Calculated properties

DFT-r2SCAN gives V3MoMn4 in Pmmm a theoretical band gap of 0.00 eV. DFT-HSE06 predicts that GdAl22O34 in P-1 has a theoretical band gap of 1.49 eV. r2SCAN+rVV10 gives C$_{13}$H$_{14}$Cl$_2$CoN$_2$ in Imm2, No. 44 a theoretical band gap of 2.18 eV. DFT-HSE06 gives C$_{18}$H$_{12}$Br$_2$ in P2$_1$/c, No. 14 a theoretical band gap of 2.11 eV. DFT-r2SCAN predicts that Zr6PdIn2 in P-62m has a theoretical band gap of 0.00 eV. DFT-HSE06 predicts that OsPtCsO$_6$ in Imma, No. 74 has a theoretical band gap of 0.00 eV. DFT-r2SCAN gives La2ZnPtO6 in P21/c a theoretical band gap of 2.10 eV. DFT-HSE06 gives AgYBaTeSe$_2$ in Cmcm, No. 63 a theoretical band gap of 1.68 eV. DFT-HSE06 gives YbBr2 in Pbca a theoretical band gap of 3.31 eV. DFT-r2SCAN gives La4YAg in P4/mmm a theoretical band gap of 0.00 eV. r2SCAN+rVV10 predicts that C$_{13}$H$_{14}$CoN$_2$O$_8$S$_2$ in P-1, No. 2 has a theoretical band gap of 1.81 eV. DFT-HSE06 predicts that NpCdK$_2$S$_4$ in P2/m, No. 10 has a theoretical band gap of 2.34 eV.